rev-vdW-DF2 gives an ordered monolayer of the carboxylic acid C9H18O2 (R-COOH → RCOO* + H*, R = octyl, H* on a surface anion) on clean (100) facet of MgO (remark: not checked against measurements; a small difference, which magnifies errors) a reaction energy per additional molecule as coverage goes from 3.25 to 3.79 nm⁻² (negative if favourable) of -2.1 eV and a reaction energy per additional molecule as coverage goes from 3.79 to 4.55 nm⁻² (negative if favourable) of -2.5 eV.
harmonic transition-state theory on optB88-vdW//rev-vdW-DF2 predicts that *MoOBr4 → *MoBr4 + *O on Mo5Si3(110) (Si-terminated) (remark: the same calculation in rev-vdW-DF2 missed its lab check on barriers; the barrier may be far too high, as the path may not begin at the reactant's lowest pose) has a log10(kf/s⁻¹) at 200 °C of 5.2, a log10(kf/s⁻¹) at 300 °C of 6.5, a log10(kf/s⁻¹) at 400 °C of 7.5, a base-10 logarithm of the per-site reverse rate constant in s⁻¹ at 300 °C and unit coverages of 2.2 and a log10 of the reactive uptake coefficient per gas-surface collision at T = 300 °C of 0.0.
transition-state theory on r²SCAN+rVV10 with RPBE's prefactor gives a single Pt atom adsorbed at an A-type, square-microfaceted step of Co(0001) (remark: this method missed its lab check on barriers) a hopping rate per path for step descent at 25 °C of 0.013 s⁻¹, a hopping rate per path for step descent at 100 °C of 9.2 s⁻¹, a hopping rate per path for step descent at 250 °C of 16000 s⁻¹ and a hopping rate per path for step descent at 400 °C of 970000 s⁻¹.
rev-vdW-DF2 gives adsorbed Ru(CH3C(CH2)CH3)Cl3 on the aluminum/ruthenium-terminated (110) surface of RuAl (remark: this method missed its lab check) a formation energy (reference phases: Ru(s), CH4(g), HCl(g), H2(g)) of -0.36 eV.
DFT-r2SCAN predicts that an Ge atom inserted into amorphous TiO2 (in the +4 charge state, mean over the most stable site of each cell) (remark: this method missed its lab check; a learned potential made the glass) has a NN distance around Ge of 1.78 Å.
DD-PBE0 on HSE06 geometries gives Mg on Ti's site next to a vacancy of O in tetragonal SrTiO3 (space group I4/mcm) (charge +1, spin 1/2, on the O site with 4 Sr and 2 Ti at a mean 2.49 Å, about C1 symmetry, nucleus: Sr with 12 O at 2.63 to 2.93 Å, 2.89 Å from the atom with the most spin) (remark: this charge is never the stable one; some of the distortion may be the host's own) a net unpaired spin inside the atomic Voronoi polyhedron of -0.004 electrons.
ωB97X-D3(BJ) predicts that gaseous Cu(thd)2⁻ (singlet, anion of: bis(2,2,6,6-tetramethyl-3,5-heptanedionato)copper) has a Hirshfeld charge of the copper atom of 0.34 e and a Hirshfeld charge on each 2,2,6,6-tetramethyl-3,5-heptanedionato ligand of -0.67 e.
r²SCAN+rVV10 predicts that Re_3 cluster supported on a MoSe2 monolayer (unreacted with the surface) (remark: this method missed its lab check; rests on an intact structure that is metastable against reacting with the surface) has a heaped or upright minus flat-lying energy difference of -0.97 eV.
DFT-r2SCAN predicts that interstitial hydrogen in amorphous gallium zinc oxide (Ga:Zn = 2:1) (Fermi energy at EC, chemical potential set by ½H2) (remark: a learned potential made the glass; the activation energy is too high, to judge by measurements) has a standard deviation across samples of the minimum formation energy plus long-range diffusion barrier, charge +1 of 0.17 eV.
r²SCAN+rVV10//rev-vdW-DF2 predicts that solid Rh2(C11H19N2)4 (C11H19N2 has SMILES CC(C)(C)c1cc(C(C)(C)C)[n-]n1) (molecular crystal, space group C2/c, 2 formula units per primitive cell) (remark: the same calculation in rev-vdW-DF2 missed its lab check on differences between like compounds; melting and decomposition are ignored) has a log₁₀[p_vap(25 °C)/Pa] of -14.2, a log₁₀[p_vap(275 °C)/Pa] of 0.5, a log₁₀[p_vap(325 °C)/Pa] of 1.9, a log₁₀[p_vap(375 °C)/Pa] of 3.1 and a T_subl at p_sat = 1 Torr of 608 K.
DFT-HSE06 predicts that nitrogen on the carbon site adjacent to a carbon vacancy in 4H-silicon carbide (hexagonal and quasi-cubic C sites, net spin 0 μB at charge +1 and 1 μB at charge 0, metastable configuration at charge +1) (remark: from an extrapolated curve; such barriers missed their lab check, and real ones can be far lower) has a classical e⁻ capture barrier (CCD curve crossing, q_initial = +1) of 0.39 eV.
r²SCAN+rVV10//rev-vdW-DF2 gives the surface reaction SiH2I2_ad → SiHI2_ad + H_ad on Si-terminated WSi2(112) (tetragonal phase) in the presence of 14.5 coadsorbed F per nm² (slab cell with a surface area of 1.24 nm²) (remark: the same calculation in rev-vdW-DF2 missed its lab check on clean surfaces' barriers; the layer has a lower arrangement that the search missed; the surface itself rearranges; counts from the reactant's rearranged layer; may include a further rebuilding of the surface; only an estimate, as no saddle converged) a saddle-point energy with respect to the gaseous reactant of 1.16 eV and a TS energy shift, covered minus clean surface, gas-referenced of 1.57 eV.
DFT-PBEsol predicts that a 6-atom Sn cluster on Si(111), with one H on each top Si atom (lowest form found, unreacted with the surface) (remark: the same calculation in r2SCAN+rVV10 missed its lab check; includes a change of depth between the clusters; rests on an intact structure that is metastable against reacting with the surface; a cluster changed between flat and heaped in this method; the flat form isn't level) has a fragmentation energy into adsorbed clusters of 4 and 2 atoms of 3.53 eV.
PBEsol ΔSCF on HSE06 geometries predicts that a Ge atom (bonded to 2 Si at 2.38 to 2.40 Å and 2 Ge at 2.42 to 2.45 Å; 3.8 Å from the defect's centre; 2.1 Å into the Si0.5Ge0.5 from the interface) at a Ge vacancy (charge -1; spin moment 1 μB; 4.9 Å into the Si0.5Ge0.5 from the interface) in a stack of fully strained Si0.5Ge0.5 epilayer on (001)-oriented silicon (remark: atoms' shifts narrowly missed their lab check; one small model of the interface; the mean of any spin-split line) has a Ge 2p chemical shift relative to the same atom in the absence of the defect of -0.26 eV.
r²SCAN molecular dynamics gives the recoil ejection of WH from the surface of (110) surface of tungsten, initially bare, with 1.2 hydrogen atoms added per square nanometer (WH kicked as a unit along the outward surface normal, shared ligands included, bound by 10 W-W and 2 H-W bonds, W 1.10 Å below the topmost atom, 0.85 nm² supercell, T = 0 K, one 10.74 eV recoil trajectory) a potential energy change ΔV at 16.19 fs along the trajectory of 1.17 eV, a potential energy change ΔV at 33.79 fs along the trajectory of 2.85 eV, a potential energy change ΔV at 51.39 fs along the trajectory of 4.41 eV, a potential energy change ΔV at 73.39 fs along the trajectory of 6.25 eV, a potential energy change ΔV at 99.39 fs along the trajectory of 7.79 eV and a potential energy change ΔV at 131.92 fs along the trajectory of 8.94 eV.
DFT-PBEsol predicts that the band of the antisymmetric Si-N stretch of N bonded to Hf and three Si (the higher in wavenumber of 2 such; 2 modes per cell) at the reacting site after the step N-H* + HfCl4 → N-HfCl3* + HCl on amorphous Si3N4 with 4.3 NH2/nm² and 4.3 NH/nm² (1.2 nm² per periodic cell) (remark: one small patch, and a learned potential made the glass; the product may have lower forms) has a mean bond length ⟨r⟩ of the stretching bonds of 1.780 Å.
r²SCAN on r²SCAN+rVV10 geometries predicts that a surface Ta atom (bonded to 5 O, and to Cl of the adsorbate; 1.9 Å below the adsorbate-free surface's top heavy atom) beside reacted HCl (split into Cl (on Ta) and H (on O)) on a-Ta2O5 (4.7 OH/nm²) (adsorption density 0.79 nm⁻²) (remark: one small patch, and a learned potential made the glass; the surface is metastable, as it has a lower form; other products may be lower) has a ground-state QTAIM charge of Ta of 2.91 e and a Bader charge on Ta in the core-hole state, including the charge of the hole of 2.77 e.
DFT-r2SCAN gives Cu (fcc) sigma-7 (321)[-111] symmetric tilt grain boundary with Ru solute (solute on the Cu site 0.5 Å away from the interface plane, boundary area of 0.96 nm² per solute atom) (remark: this method missed its lab check) an impurity segregation energy with respect to the substitutional position in bulk Cu (negative = attractive) of -0.04 eV.
rev-vdW-DF2//r²SCAN+rVV10 gives the reaction O-H* + AlEt3 → O-AlEt2* + C2H6 (first ligand exchange) on hydroxylated hexagonal La2O3(0001) with a surface OH concentration of 10.0 × 10¹⁴ cm⁻² (in-plane supercell area 1.20 nm²) (remark: not checked against measurements) an adsorption energy prior to reaction, negative for binding of -2.11 eV, a reaction energy ΔE, separated reactants → separated products of -3.17 eV, a reaction energy from separated reactants to separated products, best site found of -3.24 eV, a reaction energy ΔE, separated reactants → adsorbed products (before desorption) of -3.44 eV and an energy of desorption of the gaseous product of 0.26 eV.
LC-ωPBE-D3(BJ)/SMD//B3LYP-D4 with no outer waters gives the aqueous conversion of [Sn(HPO4)(OH)3(H2O)2]⁻ (octahedral, singlet, ligand bound by 1 phosphoryl O, protonated at phosphoryl O) to [Sn(H2PO4)(OH)4]⁻ (trigonal bipyramidal, singlet, ligand bound by 1 phosphoryl O, protonated at phosphoryl O ×2) (balanced by liquid water; ligand, in any protonation state: phosphate) (remark: not checked against measurements) a standard Gibbs energy change at 25 °C of 2.0 kJ/mol.
transition-state theory on PBEsol with r²SCAN+rVV10's prefactor gives a lone Ti ad-atom on Al(110) (remark: the same calculation in r2SCAN+rVV10 missed its lab check on barriers; the adatom is metastable, as it's lower once it enters or rearranges the surface) a hop frequency per pathway in the second easiest direction at 25 °C of 2.5e-18 s⁻¹, a hop frequency per pathway in the second easiest direction at 100 °C of 3.3e-12 s⁻¹, a hop frequency per pathway in the second easiest direction at 250 °C of 3.1e-05 s⁻¹ and a hop frequency per pathway in the second easiest direction at 400 °C of 0.23 s⁻¹.
a collision-limit estimate on PBE0-D3(BJ) gives the gas-phase reaction WCl5(NH3) → WCl5 + NH3 (remark: not checked against measurements; spin-orbit coupling is treated only roughly) a maximum possible log10 k∞ at 200 °C, k∞ in s⁻¹ of 5.0, a maximum possible log10 k∞ at 300 °C, k∞ in s⁻¹ of 7.1 and a maximum possible log10 k∞ at 400 °C, k∞ in s⁻¹ of 8.6.
rev-vdW-DF2 predicts that Al(CH3)2 adsorbed on Al-terminated γ-TiAl(110) precovered with 4.4 N(CH3)2 per nm² (slab cell with a surface area of 1.37 nm²) (remark: the layer rearranges into a higher form than its reference, and a lower one may exist) has a sum of net atomic Bader charges over the adsorbate of 0.25 e, a work function change upon adsorption, ΔΦ of 0.26 eV and a top harmonic vibrational frequency of the adsorbed species of 3042 cm^-1.
DFT-HSE06 predicts that nitrogen on the phosphorus site adjacent to a phosphorus vacancy in cubic indium(III) phosphide (space group F-43m, no. 216) (ground-state configuration in each charge state) has a lowest diagonal component of the elastic dipole tensor in its principal axes, for charge state -1 and a Fermi level at the valence band edge (positive if it swells the crystal) of -25.1 eV, an elastic dipole tensor, middle principal component, q = -1, EF at VBM, positive if the defect expands the lattice of -24.1 eV and a largest elastic dipole eigenvalue at charge -1, Fermi energy at the valence-band maximum (positive if the lattice expands) of -12.9 eV.
optB88-vdW//rev-vdW-DF2 gives SiCl2F2 adsorbed on Si-terminated ZrSi2(021) (c < a < b) (remark: the same calculation in rev-vdW-DF2 missed its lab check on binding energies) a free energy of adsorption with harmonic vibrational contributions at 200 °C and 10 Pa of 0.81 eV, a free energy of adsorption with harmonic vibrational contributions at 300 °C and 10 Pa of 1.04 eV and a free energy of adsorption with harmonic vibrational contributions at 400 °C and 10 Pa of 1.28 eV.
DFT-r2SCAN predicts that B on Ga's site next to Ca on Ga's site in wurtzite GaN (space group P63mc) (net spin 1 μB at charge 0 and 0 μB at charge -1) (remark: such barriers missed their lab check, and real ones can be far lower) has a classical e⁻ capture barrier (CCD curve crossing, q_initial = 0) of 0.54 eV.
PBEsol on HSE06 geometries predicts that carbon on the oxygen site adjacent to zirconium on the hafnium site in monoclinic hafnium dioxide (space group P21/c, no. 14) (charge +1, spin 1/2, on the O site with 3 Hf at a mean 2.08 Å, about C1 symmetry, nucleus: C with 1 O at 1.45 Å, 1 Zr at 2.14 Å and 1 Hf at 2.21 Å, part of the defect and with the most spin) has an isotropic ¹³C hyperfine coupling constant of 71.6 MHz, an anisotropic ¹³C HFC A_aniso (A∥ = A_iso + 2A_aniso) of 57.2 MHz and a net unpaired spin inside the atomic Voronoi polyhedron of 0.650 electrons.
rev-vdW-DF2 predicts that the reaction IrCl(CO)3* → IrCl(CO)2* + CO* on Ir(111) precovered with 3.9 C2H5 per nm² (1.03 nm² cell) (remark: this method missed its lab check on clean surfaces' barriers; the layer rearranges into a higher form than its reference, and a lower one may exist) has a saddle-point energy with respect to the gaseous reactant of -2.32 eV and a TS energy shift, covered minus clean surface, gas-referenced of 0.99 eV.
rev-vdW-DF2 gives CH3 adsorbate on RhSi(011) in the MnP structure type (axis setting b < a < c), Si-terminated and precovered with 8.8 Cl atoms per nm² (slab cell with a surface area of 1.58 nm²) a sum of net atomic Bader charges over the adsorbate of -0.57 e, a work function change upon adsorption, ΔΦ of -0.12 eV and a top harmonic vibrational frequency of the adsorbed species of 3062 cm^-1.
DFT-HSE06 predicts that C_O + H near the interface of amorphous HfO2 on amorphous InGaZnO4 (0.9 Å from interface 1 on the amorphous InGaZnO4 side) (remark: one site in one model; one charge is only metastable; the glass itself may hold the carrier; includes a wider rearrangement of the stack; this method missed its lab check) has a (+2/+1) charge transition level above the VBM of amorphous InGaZnO4 of 2.78 eV and a (0/-1) charge transition level above the VBM of amorphous InGaZnO4 of 2.69 eV.
PBEsol on HSE06 geometries gives nitrogen on the arsenic site adjacent to silicon on the gallium site in zinc-blende gallium(III) arsenide (charge 0, spin 1/2, about Cs symmetry, nucleus: N with 1 Si at 1.83 Å and 3 Ga at 2.14 to 2.16 Å, part of the defect, 1.83 Å from the atom with the most spin) (remark: this charge is never the stable one; probably depends on the cell's size) an a_iso(¹⁴N) of 124 MHz, a dipolar hyperfine coupling T of ¹⁴N (A∥ = A_iso + 2T) of 0.27 MHz, a ¹⁴N quadrupole coupling constant e²qQ/h of 0.41 MHz and a net unpaired spin inside the atomic Voronoi polyhedron of 0.058 electrons.
LC-ωPBE-D3(BJ)/SMD//B3LYP-D4 gives the aqueous cleavage of the W-O bond of WO2(OH)-OWO2OH (a cluster model of WO3) by H2SO4 (3 further explicit waters, etchant at 1 mol/L, its parts already together, a path on which the metal first binds the new group) (remark: this method missed its lab check; the change with temperature is unreliable; the metal has fewer neighbors than in many solids, so may react far more easily than its film; the metal may hold too few waters; ωB97M-V's barriers on metals are below measured ones; forms with a further bridge, which can be much lower, were left out) a log10 of the per-bond transition state theory rate in s⁻¹ at 80 °C with 1 M preformed etchant complex of 7.2 and a log10 of the per-bond transition state theory rate in s⁻¹ at 160 °C with 1 M preformed etchant complex of 8.3.